| formula | space group | system | functional | remark | theoretical band gap [eV] | experiment |
|---|---|---|---|---|---|---|
| WReS₄ (tungsten rhenium sulfide) | - | two-dimensional crystal | LDA | - | 0.00 | - |
| tetragonal SrSnO₃ | - | at 1.5 GPa | HSE06 | - | 3.64 | SrSnO3 (Pnma): optical gap 3.88 eV (298 K, direct allowed, undoped sample, UV-visible absorption) |
| Ba₄ZnAg₂Al intermetallic | Pmm2 | Pmm2 order with 0% unlike pairs | r2SCAN | - | 0.00 | - |
| CdPb₄S₅ (cadmium lead sulfide) | I4/mmm | - | GW (G₀W₀@HSE06) | - | 1.35 | - |
| Sn₃Br₂I₄ | P-3m1 | at 6 GPa | LDA | - | 1.04 | - |
| FeZnSn₂O₆ (iron zinc tin oxide) | R3 | - | PBEsol+DMFT | - | 0.64 | - |
| In3NAs2 | P3m1 | at 3 GPa | SCAN+rVV10 | - | 0.00 | - |
| YGe₂ (yttrium germanide) | P6/mmm | - | optPBE-vdW | - | 0.00 | YGe2 (phase not stated): band gap 0 eV (a metal, no gap) |
| Ca₃HfTiO₇ (calcium hafnium titanium oxide) | I4mm | at 16 GPa | evGW0@r²SCAN | - | 4.41 | - |
| Hf3B4 | Immm | at 10 GPa | r²SCAN+SOC | - | 0.00 | - |
| Pu₂Ir intermetallic | P-62m | - | HSE06 | - | 0.00 | - |
| C2N2Te2 | P212121 | - | rev-vdW-DF2 | - | 1.88 | - |
| Mn6Te5S | R3 | +1.6% uniaxial strain along [11-20] | HSE06 | - | 1.63 | - |
| ScHf₂VC₄ (scandium hafnium vanadium carbide) | P2/m | -3% biaxial strain in the (010) plane | PBEsol | - | 0.00 | - |
| Sr₂Cu₂O₅ (strontium copper oxide) | Pbam | +1.2% uniaxial strain along [100] | HSEsol | doubtful | 0.48 | - |
| stannite Cu2ZnGeSe4 | I-42m | +3% uniaxial strain along [110] | HISS+SOC | - | 1.21 | unstrained Cu2ZnGeSe4 (tetragonal): band gap 1.63 eV |
| Sc₂In₃YP₆ (scandium indium yttrium phosphide) | P3m1 | - | HSE06 | - | 0.00 | - |
| ordered In₀.₆Ga₀.₄P₀.₄As₀.₆ | Cm | - | B1WC | - | 1.01 | - |
| Ag₃AsSe₄ | P-43m | - | SG4 | - | 0.00 | - |
| ordered Sc₂Si₀.₅Ge₀.₅O₅ | I-4m2 | +4.5% shear strain between [110] and [001] | mBJ | - | 4.23 | - |
| Rb₂TiWN₄ (rubidium titanium tungsten nitride) | I-4 | - | HSE06 | - | 2.70 | - |
| MgHfTiAg intermetallic | P4mm | - | revTPSS | - | 0.00 | - |
| Sc₄MnRu intermetallic | Pmmn | - | r2SCAN | - | 0.00 | - |
| Rb₂PtC₆N₆ | P-31m | - | HSE06 | - | 7.31 | - |